BEEF-vdW run on HfTiGe in P-62m, (10-10) surface, 18.2 Å film finished: vacuum work function = 4.00 eV
rVV10 run on orthorhombic CuGeO3, freestanding sheet, 1L (remark: not the ground state; doubtful: the gap is so narrow that the bands may be inverted) finished: electron band mass = 3.16 m_e
r2SCAN run on VMoSi4 in Cmme finished: N(E) within ~0.4 eV of E_F = 0.301 states/eV per atom, modulus of elasticity (Hill average) = 380.8 GPa
rev-vdW-DF2 run on HfTe in P4/nmm finished: volume = 25.3 Å³ per atom
LDA run on ordered Hf0.75Zr0.25TiAs in Amm2 finished: theoretical bandgap energy = 0.00 eV
HSE06 run on TaAlN2 in P3m1, (11-20) slab, thickness t = 6.2 Å finished: theoretical bandgap energy = 1.05 eV
HSE06 run on Pd2P in Fm-3m, (111) slab, thickness t = 16.3 Å (remark: doubtful: it includes the strain energy of another functional's geometry) finished: E_surf = 0.60 J/m^2
SOGGA run on Heusler FeCo2Ge, point defect Ir_Co, 1 out of 16 finished: N(E) within ~0.4 eV of E_F = 1.107 states/eV per atom, electron spin polarization in an energy window around E_F = -67.03 %, total magnetic moment per cell = 42.26 μB, maximum local spin moment = 2.753 μB